rhombohedral Ca<sub>2</sub>CdIrO<sub>6</sub> (#148)
functional: r²SCAN
valence-band hole effective mass within the ab plane: 2.1 m_e
c-axis hole effective mass: 1.8 m_e

tetragonal BaCdPF (#129)
functional: r²SCAN
K<sub>0</sub>: 53 GPa

IrZn7 (Fm-3m)
functional: r²SCAN
calculated E<sub>gap</sub>: 0.00 eV

monoclinic Rb<sub>2</sub>MgNp<sub>3</sub>O<sub>12</sub> (#12)
functional: r2SCAN+U
mean atomic volume: 17.3 Å³/atom

orthorhombic Mg<sub>2</sub>NiCuGa<sub>4</sub> (#38)
functional: r²SCAN
elastic tensor component C<sub>11</sub>: 139 GPa
elastic tensor component C<sub>12</sub>: 74.4 GPa
elastic tensor component C<sub>13</sub>: 57.4 GPa
elastic tensor component C<sub>22</sub>: 160 GPa
elastic tensor component C<sub>23</sub>: 49.4 GPa
elastic tensor component C<sub>33</sub>: 159 GPa

tetragonal WRuZn (#129), recoil-free γ-ray resonance absorption by ruthenium-99
functional: r²SCAN
Ru Mössbauer shift δ (w.r.t. Ru metal): -0.23 mm/s
ruthenium nuclear quadrupole coupling e²Qq: -0.66 mm/s
V<sub>zz</sub>(Ru): -8.54 ×10²¹ V/m²
electric field gradient asymmetry η at the ruthenium nucleus: 0.00

Cs2CoMnS4 (Fddd)
functional: r2SCAN+rVV10
calculated smallest direct gap: 0.27 eV

cubic SnP<sub>2</sub>O<sub>7</sub> (#205)
functional: r²SCAN
V<sub>zz</sub>(Sn): -1.33 ×10²¹ V/m²
electric field gradient asymmetry η at the tin nucleus: 0.00
V<sub>zz</sub>(P): 5.01 ×10²¹ V/m²
electric field gradient asymmetry η at the phosphorus nucleus: 0.00

Ag2MgSnTe4 (I-4)
functional: r2SCAN+rVV10
centroid of the occupied Te 5s PDOS (E<sub>VBM</sub> = 0): -11.16 eV
electron occupation of the 5p subshell per tellurium atom: 4.7
centroid of the occupied Te 5p PDOS (E<sub>VBM</sub> = 0): -2.49 eV

trigonal La<sub>6</sub>Ir<sub>2</sub>Pt (#162)
functional: r²SCAN
width of the energy range where the principal components of Re ε differ in sign: 0.00 eV
interband ε<sub>2</sub> averaged over 800–2500 nm: 35

rhombohedral Ba<sub>2</sub>Zn<sub>15</sub>Al<sub>2</sub> (#166)
functional: r²SCAN
free-carrier plasma frequency: 3.45 eV
√⟨v_F²⟩: 6.66 ×10⁵ m/s
electrical resistivity times electron MFP: 30.0 ×10⁻¹⁶ Ω m²
smallest principal plasma frequency: 3.23 eV
ħω_p (max): 3.84 eV
resistivity–mean free path product along the best axis: 24.2 ×10⁻¹⁶ Ω m²

trigonal ordered Zr<sub>0.5</sub>Ti<sub>0.5</sub>Cr<sub>2</sub> (#164)
functional: r²SCAN
shear modulus μ: 53.0 GPa
Young's modulus E: 139 GPa
lateral contraction ratio ν: 0.31
crystallographic density D<sub>x</sub>: 6.65 g/cm³
bulk modulus (K): 120 GPa
Ranganathan–Ostoja-Starzewski anisotropy index: 0.08